According to LDA, Siᵢ× in ordered Ge₀.₀₆₂₅Si₀.₉₃₇₅ (Pmm2, #25) (32-atom cell, Si-rich) (remark: doubtful: it includes the strain energy of another functional's geometry) has an energy of formation of 3.22 eV.

At the HISS level, Y₂Mo₂O₇ (I4₁/amd, #141) shows a max. atomic spin moment ms of 1.325 μ_B.

At the GGA-PBEsol level, Fe_Co (site 5 of 7) in CoCu (P3m1, #156) (4.76% Fe) shows a density of states N(E) averaged over approximately EF ± 0.4 eV of 0.810 states/eV per atom, a spin polarization P close to the Fermi level of -51.41 %, a net μ_spin per cell of 33.74 μ_B and a max. atomic spin moment ms of 2.504 μ_B.

At the optB88-vdW level, Cl_S (site 7 of 10) in Ta₃NbMoS₁₀ (Cm, #8) (1 in 30) (remark: doubtful: the average over energy may be far from the value at the Fermi level itself, and can even change the other way) shows a density of states N(E) averaged over approximately EF ± 0.4 eV of 0.527 states/eV per atom.